| Compound | Case | Functional | Remark | Result |
|---|---|---|---|---|
| amorphous In-Ga-Zn oxide (In:Ga:Zn = 1:4:1) | mean spectrum of 8 random O atoms, defect-free, quenched sample 8, 1 eV broadening, energy scale calibrated to ZnO's measured peak | r2SCAN with a full core hole | not checked against measurements; a learned potential made the glass | X-ray absorption cross-section σ at O K-edge peak 1 of 2 1.06 Mb; X-ray absorption cross-section σ at the 2nd of 2 O K-edge peaks 0.91 Mb |
| a-In-Ga-O (cation ratio In:Ga = 1:2) | O atom (neighbours Ga at 1.82 Å (which has 5 O), Ga at 1.97 Å (5 O), In at 2.09 Å (5 O)), pristine, quenched model 5, 1 eV broadening, energies calibrated against the measured ZnO peak | r2SCAN with half a core hole | not checked against measurements; a learned potential made the glass | X-ray absorption cross-section σ at O K-edge peak 1 of 3 0.51 Mb; X-ray absorption cross-section σ at the 2nd of 3 O K-edge peaks 0.78 Mb; σ_abs at the 3rd of 3 O K-edge peaks 1.04 Mb |
| a-In-Ga-O (cation ratio In:Ga = 1:5) | O atom (neighbours Ga at 1.85 Å (which has 5 O), Ga at 1.88 Å (4 O), Ga at 2.10 Å (5 O)), pristine, quenched model 6, 1 eV broadening, energies calibrated against the measured ZnO peak | r2SCAN with half a core hole | not checked against measurements; a learned potential made the glass | X-ray absorption cross-section σ at O K-edge peak 1 of 4 1.20 Mb; X-ray absorption cross-section σ at the 2nd of 4 O K-edge peaks 1.03 Mb; σ_abs at the 3rd of 4 O K-edge peaks 0.99 Mb; O K-edge absorption cross section at the 4th of 4 peaks 0.53 Mb |
| a-InGaZnO4 model prepared by cooling at 270 K/ps | O atom (of a hydroxyl; neighbours Zn at 2.06 Å (which has 4 O), In at 2.11 Å (5 O), Zn at 2.26 Å (5 O); H at 0.978 Å; 0.98 Å from the defect) at interstitial H (charge +1; as a hydroxyl; nearest metals Zn at 2.2 Å, Ga at 2.4 Å, Zn at 2.6 Å, Zn at 2.7 Å and In at 2.7 Å), broadened by 1 eV, energy scale aligned to the experimental peak of ZnO | r2SCAN with a full core hole | not checked against measurements; a learned potential made the glass | height of the only peak in the O K-edge absorption cross-section 1.12 Mb |
| a-In-Ga-O (cation ratio In:Ga = 2:1) | O atom (neighbours Ga at 1.88 Å (which has 4 O), In at 2.09 Å (5 O), In at 2.13 Å (5 O); 2.59 Å from the defect) at an O vacancy (charge +2; the missing O was bonded to 4 In; nearest metals In at 2.1 Å, In at 2.2 Å, In at 2.4 Å, In at 2.7 Å and In at 3.2 Å), broadened by 1 eV, energy scale aligned to the experimental peak of ZnO | r2SCAN with a full core hole | not checked against measurements; a learned potential made the glass | X-ray absorption cross-section σ at O K-edge peak 1 of 5 0.96 Mb; X-ray absorption cross-section σ at the 2nd of 5 O K-edge peaks 0.66 Mb; σ_abs at the 3rd of 5 O K-edge peaks 0.72 Mb; O K-edge absorption cross section at the 4th of 5 peaks 0.62 Mb; O K-edge absorption cross section at the 5th of 5 peaks 0.36 Mb |
| a-Ga-Zn-O (cation ratio Ga:Zn = 5:1) | O atom (of a hydroxyl; neighbours Ga at 1.95 Å (which has 4 O), Ga at 1.99 Å (5 O); H at 0.977 Å; 0.98 Å from the defect) at interstitial H (charge +1; as a hydroxyl; nearest metals Ga at 2.5 Å, Ga at 2.5 Å, Zn at 2.6 Å, Zn at 2.9 Å and Ga at 3.1 Å), broadened by 1 eV, energy scale aligned to the experimental peak of ZnO | r2SCAN with a full core hole | not checked against measurements; a learned potential made the glass | X-ray absorption cross-section σ at O K-edge peak 1 of 3 1.36 Mb; X-ray absorption cross-section σ at the 2nd of 3 O K-edge peaks 1.23 Mb; σ_abs at the 3rd of 3 O K-edge peaks 1.15 Mb |
| a-In-Zn-O (cation ratio In:Zn = 1:2) | O atom (neighbours Zn at 1.97 Å (which has 4 O), Zn at 2.07 Å (5 O), In at 2.08 Å (5 O), In at 2.29 Å (5 O); 2.93 Å from the defect) at an O vacancy (charge 0; the missing O was bonded to 1 In and 3 Zn; nearest metals Zn at 1.7 Å, Zn at 1.8 Å, In at 2.2 Å, Zn at 2.7 Å and In at 3.0 Å), broadened by 1 eV, energy scale aligned to the experimental peak of ZnO | r2SCAN with a full core hole | not checked against measurements; a learned potential made the glass; it may ionize in a larger cell; includes a lasting rearrangement of the glass | X-ray absorption cross-section σ at O K-edge peak 1 of 2 0.60 Mb; X-ray absorption cross-section σ at the 2nd of 2 O K-edge peaks 0.89 Mb |